First-principles data

## amorphous In-Ga-Zn-O (In:Ga:Zn = 4:2:3), O atom (bonded to 2 In, 1 Ga and 1 Zn; 3.00 Å from the defect) at interstitial H (charge +1; as a hydroxyl; nearest metals Zn at 2.4 Å, In at 2.4 Å, In at 2.7 Å, In at 2.8 Å and In at 3.0 Å)
r²SCAN results
remark: not checked against measurements; a learned potential made the glass; without the cell's charged background, about 0.2 eV higher per unit of positive charge; with the core hole its sign may differ
O 1s binding energy shift in the initial-state approximation, relative to the O mean in the pristine film: 0.32 eV
O 1s binding energy shift in the initial-state approximation, relative to the same atom without the defect: 0.10 eV

## amorphous In-Ga-Zn-O (In:Ga:Zn = 1:3:2), O atom (bonded to 3 Ga; to 3 Ga and 1 Zn without the defect; 2.71 Å from the defect) at an O vacancy holding one H (charge -1; as H on metal; the missing O was bonded to 3 Ga and 1 Zn; nearest metals Ga at 2.0 Å, Ga at 2.2 Å, Ga at 2.4 Å, Zn at 2.4 Å and Ga at 3.0 Å)
r²SCAN results
remark: not checked against measurements; a learned potential made the glass; it may ionize in a larger cell; metals trap two of the electrons, and in HSE06 such forms are almost never as stable as charge +1; includes a lasting rearrangement of the glass; without the cell's charged background, about 0.2 eV higher per unit of positive charge; with the core hole its sign may differ
O 1s binding energy shift in the initial-state approximation, relative to the O mean in the pristine film: -0.26 eV
O 1s binding energy shift in the initial-state approximation, relative to the same atom without the defect: -0.20 eV

## amorphous In-Ga-Zn-O (In:Ga:Zn = 1:2:1), O atom (bonded to 3 Ga; 3.09 Å from the defect) at an O vacancy holding one H (charge +1; as H on metal; the missing O was bonded to 1 In, 2 Ga and 1 Zn; nearest metals Ga at 1.8 Å, In at 2.0 Å, Ga at 2.5 Å, Zn at 2.6 Å and Ga at 3.7 Å)
r²SCAN results
remark: not checked against measurements; a learned potential made the glass; without the cell's charged background, about 0.2 eV higher per unit of positive charge; with the core hole its sign may differ
O 1s binding energy shift in the initial-state approximation, relative to the O mean in the pristine film: 0.07 eV
O 1s binding energy shift in the initial-state approximation, relative to the same atom without the defect: 0.06 eV

## amorphous InGaZnO4 of low density (4.75 g/cm³), O atom (neighbours Ga at 1.83 Å (which has 4 O), Zn at 2.00 Å (4 O), In at 2.08 Å (5 O)), defect-free, quenched sample 1
r²SCAN results
remark: not checked against measurements; a learned potential made the glass
O 1s binding energy shift in the initial-state approximation, relative to the O mean in the pristine film: -0.37 eV

## amorphous In-Ga-Zn-O (In:Ga:Zn = 1:1:2), O atom (bonded to 4 Zn; 3.32 Å from the defect) at interstitial H (charge -1; as a hydroxyl; nearest metals Ga at 2.3 Å, Zn at 2.4 Å, Zn at 2.5 Å, Zn at 2.5 Å and In at 3.1 Å)
r²SCAN results
remark: not checked against measurements; a learned potential made the glass; it may ionize in a larger cell; metals trap two of the electrons, and in HSE06 such forms are almost never as stable as charge +1; without the cell's charged background, about 0.2 eV higher per unit of positive charge; with the core hole its sign may differ
O 1s binding energy shift in the initial-state approximation, relative to the O mean in the pristine film: -0.07 eV
O 1s binding energy shift in the initial-state approximation, relative to the same atom without the defect: 0.12 eV

## amorphous In-Ga-Zn oxide (In:Ga:Zn = 1:3:6), O atom (bonded to 2 In and 1 Zn; 3.62 Å from the defect) at interstitial H (charge +1; as a hydroxyl; nearest metals Ga at 2.4 Å, Zn at 2.4 Å, Zn at 2.6 Å, Ga at 3.2 Å and Zn at 3.4 Å)
r²SCAN results
remark: not checked against measurements; a learned potential made the glass; without the cell's charged background, about 0.2 eV higher per unit of positive charge; with the core hole its sign may differ
O 1s binding energy shift in the initial-state approximation, relative to the O mean in the pristine film: -0.15 eV
O 1s binding energy shift in the initial-state approximation, relative to the same atom without the defect: 0.06 eV

## amorphous In-Ga-Zn-O (In:Ga:Zn = 4:1:1), O atom (bonded to 2 Ga and 1 Zn; 2.28 Å from the defect) at an O vacancy (charge +2; the missing O was bonded to 3 In and 1 Ga; nearest metals In at 2.2 Å, Ga at 2.2 Å, In at 2.4 Å, In at 2.7 Å and Zn at 3.0 Å)
r²SCAN results
remark: not checked against measurements; a learned potential made the glass; includes a lasting rearrangement of the glass; without the cell's charged background, about 0.2 eV higher per unit of positive charge; with the core hole its sign may differ
O 1s binding energy shift in the initial-state approximation, relative to the O mean in the pristine film: 0.42 eV
O 1s binding energy shift in the initial-state approximation, relative to the same atom without the defect: 0.50 eV

## amorphous Ga2O3, O atom (bonded to 3 Ga; 3.39 Å from the defect) (the lower in shift of 2 such) at an O vacancy (charge 0; the missing O was bonded to 3 Ga; nearest metals Ga at 1.7 Å, Ga at 1.9 Å, Ga at 3.1 Å, Ga at 3.2 Å and Ga at 3.7 Å)
r²SCAN results
remark: not checked against measurements; a learned potential made the glass; includes a lasting rearrangement of the glass; with the core hole its sign may differ
O 1s binding energy shift in the initial-state approximation, relative to the O mean in the pristine film: -0.45 eV
O 1s binding energy shift in the initial-state approximation, relative to the same atom without the defect: 0.08 eV